Calculated properties

r²SCAN gives a Ga atom (bonded to 4 O; 3.95 Å from the defect) at interstitial H (charge -1; as a hydroxyl; nearest metals Ga at 2.2 Å, Zn at 2.5 Å, Ga at 2.5 Å, Ga at 2.7 Å and Ga at 3.1 Å) in amorphous Ga-Zn oxide (Ga:Zn = 5:1) (remark: not checked against measurements; a learned potential made the glass; metals trap two of the electrons; includes a lasting rearrangement of the glass; without the cell's charged background, about 0.2 eV higher per unit of positive charge; with the core hole its sign may differ) an initial-state contribution to the Ga 1s binding energy shift from the average over Ga atoms in the defect-free film of 0.20 eV and an initial-state Ga 1s core-level binding energy shift relative to the same atom in the defect-free structure of -0.17 eV. r²SCAN gives a Ga atom (bonded to 4 O; 3.55 Å from the defect) at interstitial H (charge -1; as H on metal; nearest metals In at 1.8 Å, In at 2.0 Å, Ga at 2.8 Å, Ga at 2.8 Å and In at 3.2 Å) in amorphous In-Ga oxide (In:Ga = 1:5) (remark: not checked against measurements; a learned potential made the glass; usually not the lowest form at this charge; includes a lasting rearrangement of the glass; without the cell's charged background, about 0.2 eV higher per unit of positive charge; with the core hole its sign may differ) an initial-state contribution to the Ga 1s binding energy shift from the average over Ga atoms in the defect-free film of 0.04 eV and an initial-state Ga 1s core-level binding energy shift relative to the same atom in the defect-free structure of 0.14 eV. r²SCAN gives a Ga atom (bonded to 5 O; 2.49 Å from the defect) at an O vacancy holding two H (charge +2; as one H on metal and a hydroxyl; the missing O was bonded to 2 In and 2 Ga; nearest metals Ga at 1.7 Å, In at 2.3 Å, In at 2.4 Å, Ga at 2.6 Å and In at 3.5 Å) in amorphous InGaZnO_x (In/Ga/Zn molar ratio 3/2/1) (remark: not checked against measurements; a learned potential made the glass; without the cell's charged background, about 0.2 eV higher per unit of positive charge; with the core hole its sign may differ) an initial-state contribution to the Ga 1s binding energy shift from the average over Ga atoms in the defect-free film of -0.02 eV and an initial-state Ga 1s core-level binding energy shift relative to the same atom in the defect-free structure of 0.41 eV. r²SCAN predicts that a Ga atom (bonded to 4 O; 3.91 Å from the defect) at interstitial H (charge -1; as H on metal; nearest metals Zn at 1.6 Å, Ga at 1.8 Å, Zn at 2.4 Å, Ga at 3.0 Å and Zn at 3.1 Å) in amorphous Ga-Zn-O with Ga:Zn = 1:1 (remark: not checked against measurements; a learned potential made the glass; usually not the lowest form at this charge; without the cell's charged background, about 0.2 eV higher per unit of positive charge; with the core hole its sign may differ) has an initial-state contribution to the Ga 1s binding energy shift from the average over Ga atoms in the defect-free film of -0.53 eV and an initial-state Ga 1s core-level binding energy shift relative to the same atom in the defect-free structure of -0.06 eV. r²SCAN predicts that a Ga atom (bonded to 4 O; 1.74 Å from the defect) at an O vacancy with one H 3.4 Å away (charge +1; as H on metal; the missing O was bonded to 2 Ga and 1 Zn; the metals nearest to the vacant site are Ga at 1.7 Å, Ga at 2.0 Å, Zn at 2.1 Å, Ga at 3.3 Å and Zn at 3.4 Å) in amorphous Ga-Zn-O with Ga:Zn = 2:1 (remark: not checked against measurements; a learned potential made the glass; without the cell's charged background, about 0.2 eV higher per unit of positive charge; with the core hole its sign may differ) has an initial-state contribution to the Ga 1s binding energy shift from the average over Ga atoms in the defect-free film of 0.44 eV and an initial-state Ga 1s core-level binding energy shift relative to the same atom in the defect-free structure of 0.14 eV. r²SCAN gives a Ga atom (with a share of the trapped electrons; neighbours O at 1.82, 1.88 and 1.90 Å; nearest metal In at 2.58 Å; 1.65 Å from the defect) at an O vacancy with one H 3.6 Å away (charge -1; as H on metal; the missing O was bonded to 1 In and 2 Ga; the metals nearest to the vacant site are In at 1.5 Å, Ga at 1.7 Å, In at 2.5 Å, Ga at 3.0 Å and Ga at 3.3 Å) in amorphous In-Ga-O with In:Ga = 1:2 (remark: not checked against measurements; a learned potential made the glass; metals trap two of the electrons, and in HSE06 such forms are almost never as stable as charge +1; without the cell's charged background, about 0.2 eV higher per unit of positive charge; with the core hole its sign may differ) an initial-state contribution to the Ga 1s binding energy shift from the average over Ga atoms in the defect-free film of -0.39 eV and an initial-state Ga 1s core-level binding energy shift relative to the same atom in the defect-free structure of -0.34 eV. r²SCAN gives a Ga atom (bonded to 4 O; 3.02 Å from the defect) at an O vacancy (charge +2; the missing O was bonded to 3 Ga; nearest metals Ga at 2.2 Å, Ga at 2.5 Å, Ga at 2.5 Å, Ga at 3.0 Å and Ga at 3.6 Å) in amorphous Ga2O3 (remark: not checked against measurements; a learned potential made the glass; without the cell's charged background, about 0.2 eV higher per unit of positive charge; with the core hole its sign may differ) an initial-state contribution to the Ga 1s binding energy shift from the average over Ga atoms in the defect-free film of 0.06 eV and an initial-state Ga 1s core-level binding energy shift relative to the same atom in the defect-free structure of 0.04 eV. r²SCAN gives a Ga atom (bonded to 4 O; 2.73 Å from the defect) at an O vacancy holding one H (charge -1; as H on metal; the missing O was bonded to 3 Ga; nearest metals Ga at 1.6 Å, Ga at 1.7 Å, Ga at 2.1 Å, Ga at 3.4 Å and Ga at 3.5 Å) in amorphous InGaZnO_x (In/Ga/Zn molar ratio 1/4/1) (remark: not checked against measurements; a learned potential made the glass; metals trap two of the electrons, and in HSE06 such forms are almost never as stable as charge +1; without the cell's charged background, about 0.2 eV higher per unit of positive charge; with the core hole its sign may differ) an initial-state contribution to the Ga 1s binding energy shift from the average over Ga atoms in the defect-free film of 0.01 eV and an initial-state Ga 1s core-level binding energy shift relative to the same atom in the defect-free structure of -0.02 eV. r²SCAN predicts that a Ga atom (bonded to 4 O; 3.53 Å from the defect) at an O vacancy (charge 0; the missing O was bonded to 2 In and 1 Ga; nearest metals In at 1.6 Å, Ga at 1.6 Å, In at 2.3 Å, In at 3.2 Å and Ga at 3.5 Å) in amorphous In-Ga oxide (In:Ga = 3:1) (remark: not checked against measurements; a learned potential made the glass; with the core hole its sign may differ) has an initial-state contribution to the Ga 1s binding energy shift from the average over Ga atoms in the defect-free film of -0.04 eV and an initial-state Ga 1s core-level binding energy shift relative to the same atom in the defect-free structure of 0.09 eV.